PET-OMat-S (machine-learned potential) run on NiFeC2O6 (R-3) (remark: not the ground state) finished: lowest optical-branch frequency at the BZ center (negative for an imaginary mode) = 191.5 cm^-1
MACE-MPA-0 (machine-learned potential) run on niobium pentoxide (Pmmn) finished: lowest optical-branch frequency at the BZ center (negative for an imaginary mode) = 40.03 cm^-1
EAM (force field) run on Ni2PdCoFe4 (P4/mmm) (remark: doubtful: it relaxed to a cell whose proportions differ from the given one's by over 8%) finished: lowest optical-branch frequency at the BZ center (negative for an imaginary mode) = 76.35 cm^-1
DFT (PBEsol) run on Zr3PbO4F6 (Fm-3m), at 16 GPa finished: lowest optical-branch frequency at the BZ center (negative for an imaginary mode) = 74.41 cm^-1